Simulation summary

Xe (P6_3/mmc), under 1.5 GPa pressure / HSE06+D3 / lowest optical phonon at the zone centre (negative if imaginary): 26.71 cm⁻¹
ZrVSn (P4/nmm) / DFT (LDA) / lowest optical phonon at the zone centre (negative if imaginary): 79.67 cm⁻¹
MgPtPdAl (F-43m) / DFT-PBEsol / lowest optical phonon at the zone centre (negative if imaginary): 113.6 cm⁻¹ / electron-phonon coupling constant λ: 0.420 / electrons' mean free path at 300 K: 17.06 nm
Cs4Cd2SnSi (Amm2) / LC-ωPBE+SOC / lowest optical phonon at the zone centre (negative if imaginary): 32.99 cm⁻¹
Al2SSe2 (Imm2) / DFT-PBEsol / lowest optical phonon at the zone centre (negative if imaginary): 84.10 cm⁻¹ / mean electronic relative permittivity: 5.824 / long-wavelength refractive index (mean over directions): 2.413
HgAl2SeTe3 (P1) / DFT (r2SCAN) / lowest optical phonon at the zone centre (negative if imaginary): 38.23 cm⁻¹
MnRuPdAl (F-43m), lattice parameters set to MnRuNiAl values / DFT (r2SCAN) / lowest optical phonon at the zone centre (negative if imaginary): 226.3 cm⁻¹
Mg4TeSe3 (Pm-3m), (111) biaxial strain, ε∥ = +2%, ε⊥ = 0 / PBEsol+D3(BJ)-ATM / lowest optical phonon at the zone centre (negative if imaginary): 50.20 cm⁻¹
Zr2CSn (R-3m) / hybrid DFT (HSE06) / lowest optical phonon at the zone centre (negative if imaginary): 88.26 cm⁻¹
alpha-OsP4 (P2_1/c) / DFT (LDA) / lowest optical phonon at the zone centre (negative if imaginary): 145.6 cm⁻¹
Be2ZnCdS4 (Pc), lattice parameters set to Be2ZnCdSe4 values / DFT (r2SCAN) / lowest optical phonon at the zone centre (negative if imaginary): 68.46 cm⁻¹
1T-ZrTe2, uniaxial strain ∥ [11-20]: +1% / r2SCAN+D3(BJ) / lowest optical phonon at the zone centre (negative if imaginary): 104.2 cm⁻¹
SrCd2PtPb (I4mm), lattice parameters set to SrMg2PtPb values / hybrid DFT (HSE06) / lowest optical phonon at the zone centre (negative if imaginary): 40.06 cm⁻¹
BaIrBr6 (R-3m) / DFT (LDA) / lowest optical phonon at the zone centre (negative if imaginary): -47.91 cm⁻¹
B7NP6 (R3) / GFN1-xTB (tight binding) / lowest optical phonon at the zone centre (negative if imaginary): 274.1 cm⁻¹
PbHg3TeSe3 (Cm) / PET-OMat-S (machine-learned potential) / lowest optical phonon at the zone centre (negative if imaginary): 16.71 cm⁻¹
Ga5As2Sb3 (R-3m), lattice parameters set to In5As2Sb3 values / DFT-PBEsol / lowest optical phonon at the zone centre (negative if imaginary): -26.67 cm⁻¹
CsAlSi (P-6m2) / DFT-PBEsol / lowest optical phonon at the zone centre (negative if imaginary): 70.79 cm⁻¹
Pb2SiGe3 (Cm), under 6 GPa pressure / DFT (r2SCAN) / lowest optical phonon at the zone centre (negative if imaginary): 34.03 cm⁻¹
BNbO4 (F-43m), (001) biaxial strain, ε∥ = +2%, ε⊥ = 0 / DFT-PBEsol / lowest optical phonon at the zone centre (negative if imaginary): 123.8 cm⁻¹ / mean electronic relative permittivity: 2.844 / long-wavelength refractive index (mean over directions): 1.686 / birefringence (extraordinary less ordinary index): -0.014
CuHg2InTeS3 (P1) / DFT-PBEsol / lowest optical phonon at the zone centre (negative if imaginary): 31.07 cm⁻¹
Hf2MnPd (Fm-3m) / DFT-PBEsol / lowest optical phonon at the zone centre (negative if imaginary): 151.0 cm⁻¹
Co2NiAl (P4/mmm), under 12 GPa pressure / hybrid DFT (HSE06) / lowest optical phonon at the zone centre (negative if imaginary): 187.8 cm⁻¹
VTiB2 (Amm2), under 10 GPa pressure / hybrid DFT (HSE06) / lowest optical phonon at the zone centre (negative if imaginary): 329.6 cm⁻¹
RbCrS2 (R3m), -2% (10-10) biaxial strain / hybrid DFT (HSE06) / lowest optical phonon at the zone centre (negative if imaginary): 90.12 cm⁻¹
Sn2PtSe6 (P-31m), +0.75% (0001) biaxial strain / r2SCAN+rVV10 / lowest optical phonon at the zone centre (negative if imaginary): 56.41 cm⁻¹
SnPtS2Te2 (P2/m), uniaxial strain ∥ [100]: -1.2% / optB88-vdW / lowest optical phonon at the zone centre (negative if imaginary): 71.04 cm⁻¹
Ni3Sn4 (C2/m), +2.4% shear, axes [010] and [100] / DFT-PBEsol / lowest optical phonon at the zone centre (negative if imaginary): 95.90 cm⁻¹
Be4Te3Se (Amm2) / DFT-PBEsol / lowest optical phonon at the zone centre (negative if imaginary): 24.44 cm⁻¹ / mean electronic relative permittivity: 6.912 / long-wavelength refractive index (mean over directions): 2.629
TiMoN (P4/nmm) / hybrid DFT (HSE06) / lowest optical phonon at the zone centre (negative if imaginary): 146.7 cm⁻¹
HgMg3S2Se2 (Pmm2) / DFT-PBEsol / lowest optical phonon at the zone centre (negative if imaginary): 30.71 cm⁻¹ / mean electronic relative permittivity: 5.614 / long-wavelength refractive index (mean over directions): 2.369
WNiCuAl (F-43m) / EAM (force field) / lowest optical phonon at the zone centre (negative if imaginary): 176.0 cm⁻¹